compound	space group	system	method	remark	surface energy [J/m²]	expt.
SeS	P4/mmm, no. 123	(001) surface, t_film = 8.2 Å	DFT-LDA	-	0.31	-
CoW	P-6m2, no. 187	(11-20) surface, t_film = 5.4 Å	MACE-MPA-0 (machine-learned potential)	-	2.68	-
Ru2PAs	Pmc21	(010) surface, 19.5 Å film	DFT (PBE)	-	1.87	-
SnHgTi₂	Pmmm, no. 47	(110) surface, t_film = 9.7 Å	PET-OMat-S (machine-learned potential)	-	0.94	-
Li₂GeO₃	Cmc2₁, no. 36	(100) surface, t_film = 14.4 Å	MACE-MPA-0+D3(BJ) (machine-learned potential)	-	0.89	-
CuZrSi₂	P4/nmm, no. 129	(100) surface, t_film = 5.5 Å	DFT (PBE)	doubtful: it includes the strain energy of another functional's geometry	1.90	-
zinc-blende CdO	-	(110) surface, t_film = 10.6 Å	r2SCAN meta-GGA	doubtful: it includes the strain energy of another functional's geometry	0.96	CdO (Fm-3m): mean surface energy = 0.5 J/m² (rough surface enthalpy from heat of dissolution of powder, heat of solution calorimetry)
TaTiSi₄	F222, no. 22	(110) surface, t_film = 6.3 Å	PET-MAD-S 1.6 (machine-learned potential)	-	2.65	-
InN	-	(11-20) surface, t_film = 7.1 Å	PW91	doubtful: it includes the strain energy of another functional's geometry	1.30	-
fcc La	-	(001) surface, t_film = 15.4 Å	r2SCAN meta-GGA	-	0.73	-
InScN₂	R-3m, no. 166	(10-10) surface, t_film = 5.6 Å	DFT (PBEsol)	-	2.58	-
NbWO₄	Cmmm, no. 65	(010) surface, t_film = 10.6 Å	DFT (PBE)	-	1.11	-